Computed values

SrSc2PbO6 in P4/mmm by MACE-MPA-0 (machine-learned potential) => shear modulus (Hill average) 43.05 GPa, Young's modulus (Hill average) 115.8 GPa, elastic constant C11 218.3 GPa, elastic constant C12 88.56 GPa, elastic constant C13 67.75 GPa, elastic constant C33 236.5 GPa
rhombohedral ordered CGe0.5Si0.5 in No. 160 by PET-OMat-S (machine-learned potential) => formation energy 0.1 eV per atom
lanthanum dititanate pyrochlore, uniaxial strain ∥ [110]: +3%, transverse dimensions constant by PBE => energy relative to the unstrained cell 9.382 meV/atom, uniaxial stress, positive in tension 7.704 GPa
Zr2TiSiO8 in I-4m2, +2% biaxial strain in the (001) plane by PBE => energy relative to the unstrained cell 8.599 meV/atom, mean in-plane stress, positive in tension 5.865 GPa
Ni2Cu3 in I4/mmm, +1% uniaxial strain along [110] by PET-OMAD-S (machine-learned potential) => energy relative to the unstrained cell 0.309 meV/atom, uniaxial stress, positive in tension 0.928 GPa
rhombohedral C4Hf4PZr in No. 160 by MACE-MPA-0 (machine-learned potential) => formation energy -1.1 eV per atom
monoclinic Bi2I3P3Sb2 in No. 8 by LDA (remark: doubtful: it includes the strain energy of another functional's geometry) => formation energy 0.0 eV per atom
TlScO2 in R-3m by LDA => volume 14 Å³ per atom